formula, case, theory, remark, net p spin on the atom (in its PAW sphere) [electrons]
monoclinic gallium(III) oxide, "As_Ga defect, charge +1, spin 1/2, on the Ga site with 4 O at a mean 1.84 Å, about Cs symmetry, nucleus: O with 1 As at 1.92 Å and 3 Ga at 2.04 to 2.08 Å, 1.92 Å from the atom with the most spin", HSE06, this charge is never the stable one, 0.200